First-principles data

TaN in P-62m, added Cd atom, having taken the site of one N, which it pushed off / r²SCAN / Bader charge of Cd -0.50 e / magnetic moment of Cd 0 μB / relaxation volume 23.4 Å³ / shortest Cd-N distance 2.14 Å / shortest Cd-Ta distance 2.41 Å